DFT results

Ta₃MoN₂ in P3m1; DFT (PBEsol); resistivity times mean free path, ρλ (in the basal plane) 9.399 10⁻¹⁶ Ω m²; resistivity times mean free path, ρλ (along c) 9.967 10⁻¹⁶ Ω m²; Poisson's ratio (Hill average) 0.321; longitudinal speed of sound in a polycrystal 5.561 km/s; transverse speed of sound in a polycrystal 2.857 km/s; elastic Debye temperature 405.8 K
SiAs in I4mm, on the lattice of GeAs; DFT-LDA; resistivity times mean free path, ρλ (in the basal plane) 8.306 10⁻¹⁶ Ω m²; resistivity times mean free path, ρλ (along c) 55.90 10⁻¹⁶ Ω m²
Zr₂AgAl in I4/mmm, lattice parameters set to Zr₂ZnAl values; DFT (PBEsol); resistivity times mean free path, ρλ (in the basal plane) 7.871 10⁻¹⁶ Ω m²
ScZr₂Si in I4̄m2, lattice parameters set to ScZr₂Al values; DFT (r2SCAN); resistivity times mean free path, ρλ (in the basal plane) 11.11 10⁻¹⁶ Ω m²; resistivity times mean free path, ρλ (along c) 20.46 10⁻¹⁶ Ω m²
Zn3Al in I4/mmm; DFT (PBEsol); resistivity times mean free path, ρλ (in the basal plane) 5.772 10⁻¹⁶ Ω m²; resistivity times mean free path, ρλ (along c) 6.066 10⁻¹⁶ Ω m²
Pt₂CuZn in I4/mmm; DFT (r2SCAN); resistivity times mean free path, ρλ (in the basal plane) 9.159 10⁻¹⁶ Ω m²; resistivity times mean free path, ρλ (along c) 8.812 10⁻¹⁶ Ω m²
ZnZrNi₂ in P4/mmm, lattice parameters set to MgZrNi₂ values; DFT (r2SCAN); resistivity times mean free path, ρλ (in the basal plane) 10.54 10⁻¹⁶ Ω m²; resistivity times mean free path, ρλ (along c) 11.13 10⁻¹⁶ Ω m²
TaNbWRu in P4mm; DFT (r2SCAN); resistivity times mean free path, ρλ (in the basal plane) 16.55 10⁻¹⁶ Ω m²; resistivity times mean free path, ρλ (along c) 18.56 10⁻¹⁶ Ω m²
HfNi₂Cu in I4̄m2; DFT (PBEsol); resistivity times mean free path, ρλ (in the basal plane) 12.43 10⁻¹⁶ Ω m²; resistivity times mean free path, ρλ (along c) 25.98 10⁻¹⁶ Ω m²; Poisson's ratio (Hill average) 0.320; longitudinal speed of sound in a polycrystal 4.963 km/s; transverse speed of sound in a polycrystal 2.553 km/s; elastic Debye temperature 363.5 K
TaRuGe in P6̄m2; SG4; resistivity times mean free path, ρλ (in the basal plane) 13.74 10⁻¹⁶ Ω m²; resistivity times mean free path, ρλ (along c) 6.159 10⁻¹⁶ Ω m²
Sc₂Au₃Ag in P4mm; DFT (r2SCAN); resistivity times mean free path, ρλ (in the basal plane) 15.61 10⁻¹⁶ Ω m²; resistivity times mean free path, ρλ (along c) 25.80 10⁻¹⁶ Ω m²; Poisson's ratio (Hill average) 0.317
ScRhGa in P6̄m2; DFT (r2SCAN); resistivity times mean free path, ρλ (in the basal plane) 8.905 10⁻¹⁶ Ω m²; resistivity times mean free path, ρλ (along c) 29.10 10⁻¹⁶ Ω m²